PBE0-D3(BJ)//ωB97X-D3(BJ) run on the gas-phase dissociative electron attachment e⁻ + MoF2 → MoF⁻ + F (remark: not checked against measurements; a ground state's spin is unsure) finished: thermochemical threshold energy at 0 K = 4.47 eV
r²SCAN-D4//ωB97X-D3(BJ) run on process CH2F2(g) + e⁻ → CHF2(g) + H⁺(g) + 2e⁻ finished: thermochemical threshold energy at 0 K = 17.66 eV
r²SCAN-D4//ωB97X-D3(BJ) run on the gas-phase dissociative ionization e⁻ + NEtMe2 → CH3N(CH2)CH2CH3 + H⁺ + 2 e⁻, parent molecule: ethyldimethylamine finished: thermochemical threshold energy at 0 K = 17.30 eV
B2GP-PLYP-D3(BJ)//ωB97X-D3(BJ) run on gas-phase dissociative ionization e⁻ + W(NtBu)2(NMe2) → W(NtBu)2⁺ + NMe2 + 2 e⁻ (remark: not checked against measurements; spin-contaminated) finished: thermochemical threshold energy at 0 K = 10.59 eV
B2GP-PLYP-D3(BJ)//ωB97X-D3(BJ) run on process SiF3(SH)(g) + e⁻ → SiF2(SH)(g) + F⁺(g) + 2e⁻ (remark: not checked against measurements) finished: thermochemical threshold energy at 0 K = 24.16 eV
r²SCAN-D4//ωB97X-D3(BJ) run on the gas-phase dissociative electron attachment e⁻ + HO2 → O2⁻ + H, parent molecule: hydroperoxyl radical (remark: not checked against measurements) finished: thermochemical threshold energy at 0 K = 1.66 eV
B2GP-PLYP-D3(BJ)//ωB97X-D3(BJ) run on gas-phase dissociative electron attachment e⁻ + Ga(EtCp)Me2 → GaMe2 + EtCp⁻ (remark: not checked against measurements) finished: thermochemical threshold energy at 0 K = 1.31 eV
PBE0-D3(BJ)//ωB97X-D3(BJ) run on gas-phase dissociative ionization e⁻ + TiCpBr2 → TiCpBr⁺ + Br + 2 e⁻ (remark: not checked against measurements) finished: thermochemical threshold energy at 0 K = 10.52 eV
B2GP-PLYP-D3(BJ)//ωB97X-D3(BJ) run on electron-induced heterolytic dissociation Ti(SiCl3)Cl3 → TiCl3⁻ + SiCl3⁺ in the gas phase (remark: not checked against measurements) finished: thermochemical threshold energy at 0 K = 7.83 eV
r²SCAN-D4//ωB97X-D3(BJ) run on dissociative ionization of gaseous BH2(NCO) to BH2⁺ + NCO + 2e⁻ by electron impact (remark: not checked against measurements) finished: thermochemical threshold energy at 0 K = 14.27 eV
r²SCAN-D4//ωB97X-D3(BJ) run on the gas-phase ion-pair formation e⁻ + VO(NH2)2 → VO(NH2)⁺ + NH2⁻ + e⁻ (remark: not checked against measurements) finished: thermochemical threshold energy at 0 K = 10.93 eV
r²SCAN-D4//ωB97X-D3(BJ) run on gas-phase dissociative electron attachment e⁻ + Mo(NtBu)2H2 → Mo(NtBu)H2⁻ + NtBu (remark: not checked against measurements; the double hybrid and the other functionals disagree) finished: thermochemical threshold energy at 0 K = 3.97 eV